| Formula | Symmetry | System | Theory | Remark | Result |
|---|---|---|---|---|---|
| W(110) (clean surface) | - | ordered monolayer of the alkyne C6H10 (R-C≡CH → RCC* + ½ H2, R = butyl), coverage 3.54 molecules nm⁻², 1 per surface cell | r²SCAN+rVV10 on rev-vdW-DF2 geometries | not checked against measurements | energy of reaction per attached molecule starting from the unfunctionalised substrate and the gas (negative if downhill) -4.42 eV; substrate work function before coating 5.01 eV |
| β-gallium oxide | C2/m, No. 12 | cobalt incorporated on the gallium sublattice, charge -1, spin 3/2, on the Ga site with 6 O at a mean 2.00 Å, about Cs symmetry, nucleus: O with 3 Ga at 1.84 to 2.03 Å and 1 Co at 2.09 Å, 2.09 Å from the atom with the most spin, mean of 3 alike | r²SCAN on HSE06 geometries | the sign means little, as η is near 1 | quadrupolar coupling constant χ of oxygen-17 -3.11 MHz |
| gaseous carbon monoxide (CO) | - | C atom (bonded to O), isolated molecule | RPBE ΔSCF on r²SCAN+rVV10 geometries | - | binding energy Eb of the carbon 1s level with respect to the vacuum level on a scale anchored to one measured peak 296.11 eV; ΔEB(C 1s) relative to C bound to 4 H in CH4(g) 5.27 eV |
| amorphous-phase Si4O5N2 | - | one CO2 molecule, in the ring of 6 Si, 1 N and 5 O forming one cell's limiting constriction, whose centre lies 1.97 Å from the nearest atom of the undistorted network, shortest contact 2.43 Å for C···O | transition-state theory on r²SCAN+rVV10 | not checked against measurements; a learned potential made the glass; for the intact gas, which may also react with the glass; uncertain by an order of magnitude or more; a real film may be far more permeable | log10 P at 25 °C for that cell (dilute-gas permeability P in mol/(m·s·Pa)) -40.2; log10 P at 200 °C for that cell (dilute-gas permeability P in mol/(m·s·Pa)) -31.2; log10 P at 400 °C for that cell (dilute-gas permeability P in mol/(m·s·Pa)) -26.5; log10 P at 900 °C for that cell (dilute-gas permeability P in mol/(m·s·Pa)) -21.7 |